DFT results

- Hf6VAs2 (P-62m), (10-10) surface, 12.7 Å thick: HSE vacuum work function 3.59 eV
- InNiF6 (R-3), (10-10) surface, 5.8 Å thick: HSE (remark: doubtful: this k-mesh is coarse for a metal) ionization potential (IP) 10.69 eV
- BaPdO3 (P63mc): DFT-LDA (remark: doubtful: it includes the strain energy of another functional's geometry) formation energy per atom -1.76 eV atom⁻¹
- Ca4Mg3 (I4/mmm): GAM average DOS within approximately ±0.4 eV of the Fermi level 0.799 states/eV per atom
- YSc2Te4 (C2/m): r²SCAN+SOC (remark: doubtful: it includes the strain energy of another functional's geometry) formation energy per atom -1.51 eV atom⁻¹
- Sc2TeSe (R3m): GGA-PBEsol average DOS within approximately ±0.4 eV of the Fermi level 0.421 states/eV per atom, modulus of rigidity (Hill average) 48.35 GPa, Hill-averaged Young's modulus 121.1 GPa, elastic stiffness constant C11 131.7 GPa, elastic stiffness constant C12 43.41 GPa, elastic stiffness constant C13 60.64 GPa
- Ti5Al2C2N (R-3m), Hf_Ti center (next to 3 C), 1 out of 20: r²SCAN+SOC ΔE_sub 0.34 eV
- LaFeSi3 (I4mm), (100) surface, 8.3 Å thick: GGA-PBEsol vacuum work function 3.97 eV
- TiMo6Al (C2/m), C_i× center, supercell of 24 atoms: GGA-PBEsol average DOS within approximately ±0.4 eV of the Fermi level 0.652 states/eV per atom
- Ag12InAl3 (P4/mmm), V_Ag× center (site 1 of 5), supercell of 32 atoms: r²SCAN average DOS within approximately ±0.4 eV of the Fermi level 0.310 states/eV per atom
- Rb5AgO2Te (P4/mmm), V_Ag× center, supercell of 36 atoms: GGA-PBEsol total magnetization of the cell 1 μB, maximum atom-resolved spin moment 0.362 μB
- Cs2Fe4SbP3 (Amm2): HSE (remark: doubtful: it includes the strain energy of another functional's geometry) formation energy per atom 0.22 eV atom⁻¹
- MgGa3 (Pm-3m), Si_Ga center, 1 out of 24: GGA-PBEsol average DOS within approximately ±0.4 eV of the Fermi level 0.393 states/eV per atom
- ZrPd2O6 (P-31m), (11-20) surface, 7.6 Å thick: AM05 ionization potential (IP) 6.24 eV
- FeIr2Pt (I-4m2), (100) surface, 3.8 Å thick: BLYP magnetic moment per atom 0.94 μB/atom
- CaAl2O4 (monocalcium aluminate) (P21/m), Hf_Al center (site 2 of 2), 1 out of 8: GGA-PBEsol ΔE_sub 2.79 eV
- YZnSbO (P4/nmm), (100) surface, 4.0 Å thick: r²SCAN nearest-neighbor distance averaged over all atoms 2.323 Å, distance between the top and bottom atomic planes of the slab 3.167 Å, minimum interatomic distance 2.108 Å
- V2MoB6 (P6/mmm), neutral V vacancy, 54-atom cell: r²SCAN-L average DOS within approximately ±0.4 eV of the Fermi level 0.416 states/eV per atom
- La10In3Sb3 (P-62m), neutral Sb interstitial, 32-atom cell, from the pure elements: r²SCAN E_f -2.21 eV
- La4Co2Sn5 (C2/m): PET-OMat-S (machine-learned potential) cell volume per atom 26.2 Å3/atom
- Ag2FeSnS4 (Fmm2): HSE calculated largest energy gap near the Fermi level 1.396 eV, calculated energy of the lowest unoccupied state relative to the highest occupied state 1.396 eV, maximum atom-resolved spin moment 3.396 μB
- Cs2IBr3 (Cm): HSE cell volume per atom 51.7 Å3/atom
- TaV2W3 (P4/mmm), Nb_W center (next to 8 V and 6 W), 1 out of 12: GGA-PBEsol ΔE_sub 0.25 eV
- TiAl8 (I4/mmm), (001) surface, 5.8 Å film: PET-MAD-S 1.6 (machine-learned potential) surface energy σ 1.34 J/m^2
- Mg2ScSn3, (100) film, about 9 Å thick ({110} on the underlying tetragonal axes), with In for the outermost Mg: HISS vacuum work function 4.09 eV
- RuPdGa2, film with its surfaces parallel to the (110) planes, thickness of about 9 Å, with substitution of the outermost Ga by Al: HISS average DOS within approximately ±0.2 eV of the Fermi level 0.253 states/eV per atom
- AgCu3V4O12 (Im-3): r²SCAN+D3(BJ) (remark: doubtful: a missing or small moment may come from starting with too little spin, or none) average DOS within approximately ±0.4 eV of the Fermi level 0.376 states/eV per atom
- Sr5Ga9 (C2/m), V_Ga× center (3-fold site), supercell of 42 atoms: r²SCAN-L average DOS within approximately ±0.4 eV of the Fermi level 0.419 states/eV per atom
- Mo2CoB2 (Immm), (100) surface, 11.0 Å thick: GGA-PBEsol surface energy σ 4.28 J/m^2
- Sc3Au2AlZn3 (Cm): r²SCAN cell volume per atom 17.7 Å3/atom
- FeCo6Ga3 (P21/m), (010) surface, 8.0 Å film: GGA-PBEsol average DOS within approximately ±0.2 eV of the Fermi level 0.953 states/eV per atom, spin polarization near the Fermi level -49.12 %, maximum atom-resolved spin moment 2.876 μB
- Ga4N2PAs (Cm), As_i× center, supercell of 32 atoms: GGA-PBEsol (remark: doubtful: the cell isn't fully relaxed) average DOS within approximately ±0.4 eV of the Fermi level 0.167 states/eV per atom